## Ge₂SnS₂Te (P3m1, #156)
GGA-PBEsol results
remark: doubtful: it relaxed to a cell whose proportions differ from the given one's by over 8%
formation energy per atom: -0.25 eV/atom

## NaMgP (R3̄m, #166)
r²SCAN results
formation energy per atom: -0.75 eV/atom

## NaCP (Cc, #9)
LDA results
formation energy per atom: 0.84 eV/atom

## Sn4SSe2Te (P2/m)
PET-MAD-S 1.6 (machine-learned potential) results
formation energy per atom: -0.36 eV/atom

## WTiSiGe3 (C2)
HSE06 results
remark: doubtful: it includes the strain energy of another functional's geometry
formation energy per atom: -0.20 eV/atom

## Rh₄TiAl₅ (P4/mmm, #123)
GGA-PBEsol results
formation energy per atom: -0.95 eV/atom

## CuAg₂Al₃O₆ (C2/m, #12)
LDA results
formation energy per atom: -2.29 eV/atom

## NiPdAu₂Sn₈ (I4/mmm, #139)
BEEF-vdW results
formation energy per atom: -0.14 eV/atom

## Sr₈N₄Se (F4̄3m, #216)
r²SCAN results
formation energy per atom: -0.87 eV/atom

## MgGeTe₂ (P6₃mc, #186)
r²SCAN results
remark: doubtful: it includes the strain energy of another functional's geometry
formation energy per atom: -0.40 eV/atom

## HgZnSe₂ (Cm, #8)
PET-MAD-S 1.6 (machine-learned potential) results
formation energy per atom: -0.55 eV/atom

## Fr₂BaPbF₆ (R3, #146)
HSE06 results
formation energy per atom: -2.97 eV/atom

## ScPdF₆ (P1̄, #2)
GGA-PBEsol results
formation energy per atom: -2.52 eV/atom

## BeZn3S4 (P-43m)
PET-OMat-S (machine-learned potential) results
formation energy per atom: -0.86 eV/atom

## Au₄Al₃ (I4/mmm, #139)
GGA-PBEsol results
formation energy per atom: -0.40 eV/atom

## ZrScFePd (I4/mmm, #139)
r²SCAN results
formation energy per atom: -0.44 eV/atom

## ZrTaSi (I4/mmm, #139)
GGA-PBEsol results
formation energy per atom: -0.76 eV/atom

## Hf₄ZnAlO₂ (P6̄m2, #187)
r²SCAN results
formation energy per atom: -1.31 eV/atom

## PbGeSi₄ (Imm2, #44)
LDA results
formation energy per atom: 0.21 eV/atom

## Li2CaOSe (P4/mmm)
r²SCAN+D4 results
formation energy per atom: -2.11 eV/atom

## InGaS₂ (Pmn2₁, #31)
r²SCAN+D4 results
formation energy per atom: -0.75 eV/atom

## CaZnOSe (P6₃mc, #186)
SevenNet-0+D3(BJ) (machine-learned potential) results
formation energy per atom: -1.86 eV/atom

## CdAl4O7 (C2/c)
r²SCAN+D4 results
formation energy per atom: -2.98 eV/atom

## AuAlSe₂ (I4̄2d, #122)
MACE-MPA-0 (machine-learned potential) results
formation energy per atom: -0.48 eV/atom